## hexagonal ScAl₂N₃ (scandium aluminum nitride) in P-6m2, under uniaxial strain of +0.75% in the [1-100] direction
r2SCAN meta-GGA results
softest optical mode frequency at q = 0 (negative if unstable): 145.3 cm-1

## hexagonal Cd₂MnS₃ (cadmium manganese sulfide) in P6₃mc, in the unit cell of Cd₂ZnS₃
HSE06 hybrid DFT results
softest optical mode frequency at q = 0 (negative if unstable): 25.76 cm-1

## phi-AgIn₂, ε_biax = -3% in the (001) plane, all other strains zero
r2SCAN meta-GGA results
softest optical mode frequency at q = 0 (negative if unstable): 50.33 cm-1

## tetragonal YbNi₂Si₂ (ytterbium nickel silicide) in I4/mmm
MACE-MPA-0 (machine-learned potential) results
softest optical mode frequency at q = 0 (negative if unstable): 128.4 cm-1

## tetragonal lithium orthoniobate in I4/mmm
r²SCAN+D3(BJ)-ATM results
softest optical mode frequency at q = 0 (negative if unstable): -123.6 cm-1
mean electronic dielectric constant ε_∞: 4.528
polarization-averaged long-wavelength refractive index: 2.128

## monoclinic SrCuBiTe₃ (strontium copper bismuth telluride) in P2₁/m
r2SCAN meta-GGA results
softest optical mode frequency at q = 0 (negative if unstable): 31.53 cm-1

## orthorhombic ordered Mg₀.₅Zn₀.₅Se in Pmn2₁
r2SCAN meta-GGA results
softest optical mode frequency at q = 0 (negative if unstable): 31.58 cm-1
average lattice thermal conductivity at 300 K: 6.629 W/m-K
isotropic average of the lattice thermal conductivity tensor at 300 K in the absence of isotopic disorder: 6.830 W/m-K

## rhombohedral Ga1 In3 P2 Sb2 in R3m, +2.4% equibiaxial strain in (0001)
r2SCAN meta-GGA results
softest optical mode frequency at q = 0 (negative if unstable): 32.89 cm-1

## rhombohedral PbCrF₆ (lead chromium fluoride) in R-3, in the unit cell of PbMoF₆
r2SCAN meta-GGA results
remark: doubtful: it relaxed to a cell whose proportions differ from the given one's by over 8%
softest optical mode frequency at q = 0 (negative if unstable): -39.05 cm-1

## trigonal KScS₂ (potassium scandium sulfide) in P-3m1
PET-MAD-S 1.6+D3(BJ) (machine-learned potential) results
softest optical mode frequency at q = 0 (negative if unstable): 106.5 cm-1

## B5N2P2As in I-4m2
BEEF-vdW results
softest optical mode frequency at q = 0 (negative if unstable): 158.7 cm-1

## orthorhombic SrSn₄Se₅ (strontium tin selenide) in Immm, under uniaxial strain of -2% in the [010] direction
r2SCAN meta-GGA results
softest optical mode frequency at q = 0 (negative if unstable): -41.11 cm-1

## orthorhombic Be2 Se4 Te1 Zn3 in Imm2
GGA-PBEsol results
softest optical mode frequency at q = 0 (negative if unstable): 51.53 cm-1
mean electronic dielectric constant ε_∞: 7.217
polarization-averaged long-wavelength refractive index: 2.686

## tetragonal As4 Be1 Ge2 Zn1 in I-4, shear strain of +2.25% between the [100] and [001] directions
r2SCAN meta-GGA results
softest optical mode frequency at q = 0 (negative if unstable): 90.35 cm-1

## trigonal intermetallic Mo₂W₇ in P-3m1
GGA-PBEsol results
softest optical mode frequency at q = 0 (negative if unstable): 110.9 cm-1
300 K lattice-scattering resistivity in the basal plane: 6.116 μΩ·cm
phonon contribution to the c-axis resistivity at 300 K: 5.893 μΩ·cm
electron-phonon coupling parameter: 0.300
mean free path of electrons at 300 K: 15.07 nm

## AgGaP2Se5S in P1
r²SCAN+D3(BJ) results
softest optical mode frequency at q = 0 (negative if unstable): 34.53 cm-1

## orthorhombic intermetallic SrAgIn in Imm2
r2SCAN meta-GGA results
softest optical mode frequency at q = 0 (negative if unstable): 53.47 cm-1

## orthorhombic BaCaPd₂O₆ (barium calcium palladium oxide) in Amm2
GGA-PBEsol results
softest optical mode frequency at q = 0 (negative if unstable): 89.07 cm-1

## rhombohedral intermetallic BaCuZnIn in R3m
GGA-PBEsol results
softest optical mode frequency at q = 0 (negative if unstable): 52.20 cm-1

## orthorhombic C1 Si1 Zr2 in Pmc2₁
PET-MAD-S 1.6 (machine-learned potential) results
softest optical mode frequency at q = 0 (negative if unstable): 150.7 cm-1

## tetragonal Bi1 O1 Se1 in I4/mmm
GGA-PBEsol results
softest optical mode frequency at q = 0 (negative if unstable): 53.23 cm-1

## orthorhombic intermetallic V₃Ru in Immm
GGA-PBEsol results
softest optical mode frequency at q = 0 (negative if unstable): 197.9 cm-1

## tetragonal Sc₂AlN₃ (scandium aluminum nitride) in I4/mmm, under uniaxial strain of +1.5% in the [001] direction
GGA-PBEsol results
softest optical mode frequency at q = 0 (negative if unstable): 153.1 cm-1

## NbPd2 in Immm
PET-OMat-S (machine-learned potential) results
softest optical mode frequency at q = 0 (negative if unstable): 126.8 cm-1

## hexagonal titanium(II) sulfide in P-62m
SevenNet-0 (machine-learned potential) results
softest optical mode frequency at q = 0 (negative if unstable): -116.1 cm-1

## tetragonal intermetallic Zr₂TiCu in P4/mmm
DFT-LDA results
softest optical mode frequency at q = 0 (negative if unstable): 116.8 cm-1

## Ga4AlAs3Sb2 in R3m
r2SCAN meta-GGA results
softest optical mode frequency at q = 0 (negative if unstable): 39.30 cm-1

## rhombohedral intermetallic YCuZnAl in R3m
GGA-PBEsol results
softest optical mode frequency at q = 0 (negative if unstable): 124.4 cm-1
300 K lattice-scattering resistivity in the basal plane: 22.30 μΩ·cm
phonon contribution to the c-axis resistivity at 300 K: 43.34 μΩ·cm
electron-phonon coupling parameter: 0.524
mean free path of electrons at 300 K: 5.477 nm

## InGa3PAs3 in R3m, +1% uniaxial strain along [1-100]
r2SCAN meta-GGA results
softest optical mode frequency at q = 0 (negative if unstable): 43.94 cm-1

## orthorhombic BaCaIn₂N₂ (barium calcium indium nitride) in Imma
r2SCAN meta-GGA results
softest optical mode frequency at q = 0 (negative if unstable): -98.67 cm-1

## tetragonal K₂AlH₅ (potassium aluminum hydride) in P4/mmm
HSE12 results
softest optical mode frequency at q = 0 (negative if unstable): 101.4 cm-1

## orthorhombic intermetallic CuPt₂NiAl₄ in Cmmm
GGA-PBEsol results
softest optical mode frequency at q = 0 (negative if unstable): 59.41 cm-1
electron-phonon coupling parameter: 0.653
mean free path of electrons at 300 K: 10.27 nm